Q: What does HSE06 give for Va_In⁰ (site 2 of 2) in I6 In2 K1 Y1 in R3 (30-atom cell, μi = μi(pure element))?
A: The formation energy E_f is 1.14 eV.

Q: What does PET-MAD-S 1.6 (machine-learned potential) give for Va_C⁰ in C1 N5 Ta5 V1 in P3m1 (48-atom cell, μi = μi(pure element))?
A: The formation energy E_f is 2.05 eV.

Q: What does HSE06 give for H_i⁰ in Ge1 Mg1 Yb1 in Pnma (24-atom cell, μi = μi(pure element)) (remark: doubtful: it includes the strain energy of another functional's geometry)?
A: The formation energy E_f is 0.31 eV.

Task: estimate the optB88-vdW result for a neutral Pt vacancy (site 1 of 3) in Ca2Pt4AgGa3 in P-4m2 (30-atom cell, from the pure elements) (remark: doubtful: it includes the strain energy of another functional's geometry).
Answer: formation energy E_f 1.49 eV

Task: estimate the HSE06 result for Va_Pd⁰ (site 1 of 4) in Cu1 La3 Pd8 in Cm (36-atom cell, μi = μi(pure element)) (remark: doubtful: it includes the strain energy of another functional's geometry).
Answer: formation energy E_f 1.60 eV

Q: What does optPBE-vdW give for a neutral Al-on-Zr antisite in Hf2ZrAl in P4/mmm (32-atom cell, from the pure elements) (remark: doubtful: it includes the strain energy of another functional's geometry)?
A: The formation energy E_f is -0.25 eV.

Task: estimate the PBEsol result for Va_I⁰ (next to 1 I and 3 Sr) in I4 Sr1 in P-1 (30-atom supercell, I-rich conditions).
Answer: formation energy E_f 1.94 eV

Q: What does PBEsol give for Pd_Ge⁰ in Ge2 La2 Pd5 in P4/mmm (36-atom cell, μi = μi(pure element))?
A: The formation energy E_f is 0.50 eV.

Q: What does WC give for Va_Ta⁰ (site 2 of 3) in C4 Mo3 Ta3 in P4mm (40-atom cell, μi = μi(pure element)) (remark: doubtful: it includes the strain energy of another functional's geometry)?
A: The formation energy E_f is 4.53 eV.

Task: estimate the r2SCAN+D3(BJ) result for N_i⁰ in Mo1 Ta2 V3 in R-3m (24-atom cell, μi = μi(pure element)).
Answer: formation energy E_f -0.89 eV

Task: estimate the PBEsol result for a neutral Ti vacancy in Ti6PdBi in Pm-3 (32-atom cell, from the pure elements).
Answer: formation energy E_f 2.24 eV

Task: estimate the PBEsol result for C_i⁰ in Gd1 O4 Pd2 in I41/a (28-atom cell, μi = μi(pure element)).
Answer: formation energy E_f 1.94 eV

Q: What does PBEsol give for a neutral Zn vacancy (site 1 of 6) in MgZn6O7 in R3m (42-atom cell, from the pure elements)?
A: The formation energy E_f is 5.49 eV.

Task: estimate the LDA result for Va_Ga⁰ in Ga1 V1 Zn2 in P4/mmm (32-atom cell, μi = μi(pure element)) (remark: doubtful: it includes the strain energy of another functional's geometry).
Answer: formation energy E_f 2.12 eV

Q: What does vdW-DF-cx give for a neutral Fe vacancy in HfRu2FeC in P4/mmm (30-atom cell, from the pure elements) (remark: doubtful: it includes the strain energy of another functional's geometry)?
A: The formation energy E_f is 2.22 eV.

Task: estimate the PBEsol result for Va_S⁰ (site 2 of 2) in La2 S3 in C2/m (30-atom supercell, La-rich conditions).
Answer: formation energy E_f 0.89 eV

Task: estimate the PET-OMat-S (machine-learned potential) result for Va_Se⁰ (site 1 of 3) in Hf2 S5 Se3 Ta2 in P3m1 (36-atom cell, μi = μi(pure element)) (remark: doubtful: it includes the strain energy of another functional's geometry).
Answer: formation energy E_f 2.61 eV

Task: estimate the GAM result for Te_i⁰ in Cd1 Mg1 Te6 Zn4 in Pmm2 (24-atom cell, μi = μi(pure element)) (remark: doubtful: it includes the strain energy of another functional's geometry).
Answer: formation energy E_f 2.80 eV

Q: What does PET-MAD-S 1.6 (machine-learned potential) give for In_Ga⁰ (site 2 of 3) in Ga5 In1 Sb6 in R3 (24-atom cell, μi = μi(pure element))?
A: The formation energy E_f is 0.13 eV.

Q: What does r2SCAN give for Pd_Al⁰ in Al1 Mg5 Pd1 in P4/mmm (56-atom cell, μi = μi(pure element)) (remark: doubtful)?
A: The formation energy E_f is -1.27 eV.

Task: estimate the PBEsol result for O_i⁰ in Ba1 Bi1 O6 Rh1 in P312 (27-atom cell, μi = μi(pure element)).
Answer: formation energy E_f 0.53 eV

Task: estimate the vdW-DF2 result for H_i⁰ in O1 V1 in P4/nmm (32-atom supercell, O-rich conditions) (remark: doubtful: the cells may differ in a second way, such as a distortion that only some of them made, so their differences needn't come from the stated change).
Answer: formation energy E_f -0.37 eV

Task: estimate the LDA result for Va_O⁰ (site 1 of 6) in ordered Mg0.5Zn0.5O in Cm (36-atom cell, μi = μi(pure element)) (remark: doubtful: it includes the strain energy of another functional's geometry).
Answer: formation energy E_f 5.65 eV

Q: What does HSE06 give for a neutral Ta-on-Sr antisite (site 1 of 2) in Sr3TaTi2O9 in P-3m1 (45-atom cell, from the pure elements) (remark: doubtful: it includes the strain energy of another functional's geometry)?
A: The formation energy E_f is 6.25 eV.